Computed values

HSE06+D3 predicts that SrAgCuSiTe4 (I-4) has a volume of 28 Å^3/atom.

r²SCAN predicts that Co10Ni3Si30 (R-3m) has an incompressibility of 169 GPa.

r2SCAN+rVV10 predicts that the α-silver(II) sulfate (001) surface (C2/c) has an electron affinity χ from a semilocal functional of 6.93 eV and a semilocal ionization energy of 7.43 eV.

HSE06 gives ScCrTa2O8 (Imm2) a magnetic moment per atom of 0.0 μ_B/atom.

r²SCAN predicts that Cs3Pt6Ge4Si2 (Fmmm) has a density of 8.12 g/cm³, an energy above the convex hull of competing phases of 34 meV/atom, a cohesive energy of 4.60 eV atom⁻¹ and a DOS at EF of 0.27 per eV per atom.

r2SCAN+rVV10 predicts that K2MgSiS4 (I-42m) has a formation enthalpy of -1.4 eV atom⁻¹.

r²SCAN predicts that NbNiSi (Pnma) has a shear modulus of 105 GPa and an elastic modulus (E) of 272 GPa.

r²SCAN gives Mn3Fe2Ge3 (P6_3/mcm) a density of 7.51 g/cm³, an energy above the convex hull of competing phases of 15 meV/atom, a cohesive energy of 3.98 eV atom⁻¹ and a DOS at EF of 0.44 per eV per atom.

r²SCAN predicts that Fe3Ni5Si (P4/mmm) has a formation enthalpy of -0.2 eV atom⁻¹.

HSE06, as a correction to r2SCAN+rVV10 gives the Al2Si7C7N2 (11-20) surface (P3m1) (against: TiO2) an ionisation energy calculated with HSE06 of 5.47 eV and a HSE06 electron affinity of 4.36 eV.

HSE06, as a correction to r2SCAN predicts that the (010) surface of M-type GdTaO4 (C2/c) (against: SiC) has an ionisation energy calculated with HSE06 of 8.46 eV and a HSE06 electron affinity of 2.77 eV.

r²SCAN gives Ag2HgGeSe2S2 (P21) (no spin) a calculated VBM–CBM gap of 0.6 eV.

HSE06 gives Na8HgTe4 (P4/mmm) a calculated VBM–CBM gap of 1.7 eV.

r²SCAN predicts that the Sr3Mg4ON4 (01-18) surface (R-3m) has a surface energy γ of 0.8 J m-2.

r²SCAN predicts that Th8GeSi7 (Cm) has a magnetic moment per atom of 0.0 μ_B/atom.

r²SCAN gives RbPt2Ge2 (Fmmm) a magnetic moment per atom of 0.0 μ_B/atom.

r²SCAN predicts that Ag2Ga3AlO6(OH)2 (Pm) has an incompressibility of 140 GPa.

r²SCAN predicts that Al38VN39 (Cm) (remark: the magnetic order is undecided) has a highest magnetic moment on any atom of 1.46 Bohr magnetons, a magnetization of 0.03 T and a FM stabilisation energy against the most favourable competing order of 0.0 meV per magnetic atom.

r²SCAN predicts that TiW8 (I4/mmm) has a shear modulus of 144 GPa and an elastic modulus (E) of 372 GPa.

PBEsol gives the Ni4Ga2Ge5 (01-12) surface (R-3m) (no spin) a surface energy γ of 1.0 J m-2.

HSE06 with spin-orbit coupling where it matters, averaged at 300 K, over all directions predicts that AgBeAlTe3 (Cc) (carriers: holes) has an avg. mh* at the HSE06 level of 0.61 m_0.

r²SCAN predicts that the (100) surface of NbV2O6 (P42/mnm) has a workfunction of 5.9 eV.

r2SCAN+rVV10 predicts that Y3Nb6C4Te3 (P4/mmm) (no spin) has a formation enthalpy of -0.8 eV atom⁻¹.

r²SCAN gives TiTa11WSi3B14 (Pmmn) a density of 12.37 g/cm³, an energy above the convex hull of competing phases of 28 meV/atom, a cohesive energy of 7.48 eV atom⁻¹ and a DOS at EF of 0.21 per eV per atom.